α-germanium(II) telluride [R3m], +2% biaxial strain in the (0001) plane, other dimensions held | r2SCAN | strain energy 7.122 meV atom⁻¹ | average in-plane stress (tensile positive) 2.085 GPa
Al2PAs [P3m1], +3.6% biaxial strain in the (0001) plane, other dimensions held | PET-MAD-S 1.6 (machine-learned potential) | strain energy 31.00 meV atom⁻¹ | average in-plane stress (tensile positive) 5.910 GPa
YAlN2 [P3m1], +1% biaxial strain in the (0001) plane | PET-OMat-S (machine-learned potential) | strain energy 1.454 meV atom⁻¹ | average in-plane stress (tensile positive) 1.606 GPa
diamond (carbon), +1% biaxial strain in the (001) plane | PBEsol | strain energy 3.902 meV atom⁻¹ | average in-plane stress (tensile positive) 11.30 GPa
Al (aluminium), +0.75% biaxial strain in the (001) plane | r2SCAN (remark: doubtful: the k-mesh, or the interpolation on it, may be too coarse) | strain energy 1.204 meV atom⁻¹ | average in-plane stress (tensile positive) 1.554 GPa
ZnGeN2 (zinc germanium dinitride) [R-3m], +1% biaxial strain in the (0001) plane | PBE+U | strain energy 2.935 meV atom⁻¹ | average in-plane stress (tensile positive) 4.920 GPa
Sr2ZnN2 [I4/mmm], +2.25% biaxial strain in the (001) plane, other dimensions held | vdW-DF-C09 | strain energy 10.18 meV atom⁻¹ | average in-plane stress (tensile positive) 3.653 GPa
α-rhombohedral elemental boron, -1% biaxial strain in the (0001) plane | PET-OMat-S (machine-learned potential) | strain energy 2.474 meV atom⁻¹ | average in-plane stress (tensile positive) -5.611 GPa
antifluorite dimagnesium silicide, -1.5% uniaxial strain along [001] | LAK | strain energy 1.936 meV atom⁻¹ | uniaxial stress (+ tensile, − compressive) -1.968 GPa
MgO [Fm-3m], -0.5% biaxial strain in the (001) plane | vdW-DF-cx | strain energy 0.452 meV atom⁻¹ | average in-plane stress (tensile positive) -1.510 GPa
cubic cadmium monosulfide [F-43m], +1% biaxial strain in the (111) plane | LDA | strain energy 1.580 meV atom⁻¹ | average in-plane stress (tensile positive) 1.033 GPa
hexagonal diamond elemental silicon, +0.8% uniaxial strain along [11-20] | PET-OMAD-S (machine-learned potential) | strain energy 0.480 meV atom⁻¹ | uniaxial stress (+ tensile, − compressive) 0.972 GPa
Mo (molybdenum), +1.5% shear strain between [001] and [110] | r2SCAN (remark: doubtful) | strain energy 1.095 meV atom⁻¹
3C-carborundum [F-43m], +2% uniaxial strain along [110] | PET-OMat-S (machine-learned potential) | strain energy 5.397 meV atom⁻¹ | uniaxial stress (+ tensile, − compressive) 8.258 GPa
Pd (palladium), +2.25% biaxial strain in the (001) plane, other dimensions held | PET-MAD-S 1.6 (machine-learned potential) | strain energy 15.43 meV atom⁻¹ | average in-plane stress (tensile positive) 6.953 GPa
rocksalt hafnium(III) nitride, +2% uniaxial strain along [001] | SevenNet-l3i5 (machine-learned potential) | strain energy 5.737 meV atom⁻¹ | uniaxial stress (+ tensile, − compressive) 7.672 GPa
ordered Mg0.5Zn0.5O [P-4m2], -1.6% biaxial strain in the (100) plane | PET-OMat-S+D3(BJ) (machine-learned potential) | strain energy 4.049 meV atom⁻¹ | average in-plane stress (tensile positive) -3.370 GPa
ordered Si0.5Ge0.5 [Pmma], -1.5% biaxial strain in the (001) plane | LAK | strain energy 5.330 meV atom⁻¹ | average in-plane stress (tensile positive) -2.613 GPa
body-centered cubic elemental lithium, -1.5% biaxial strain in the (111) plane | PET-OMat-S (machine-learned potential) | strain energy 0.834 meV atom⁻¹ | average in-plane stress (tensile positive) -0.445 GPa
NaTl-type lithium aluminide, +1.5% uniaxial strain along [111] | r2SCAN | strain energy 1.342 meV atom⁻¹ | uniaxial stress (+ tensile, − compressive) 1.805 GPa
AlN (aluminium nitride), -1.2% biaxial strain in the (0001) plane | r²SCAN+D4 | strain energy 4.979 meV atom⁻¹ | average in-plane stress (tensile positive) -6.285 GPa
rocksalt lead monoselenide, -3% uniaxial strain along [001] | PET-MAD-S 1.6 (machine-learned potential) | strain energy 10.38 meV atom⁻¹ | uniaxial stress (+ tensile, − compressive) -3.933 GPa
ordered Sc0.5In0.5N [R-3m], +1.8% shear strain between [0001] and [1-100] | PET-MAD-S 1.6 (machine-learned potential) | strain energy 1.073 meV atom⁻¹ | shearing stress 1.613 GPa
ZnTe (zinc telluride), +0.8% biaxial strain in the (001) plane | Stillinger-Weber (force field) | strain energy 0.784 meV atom⁻¹ | average in-plane stress (tensile positive) 0.557 GPa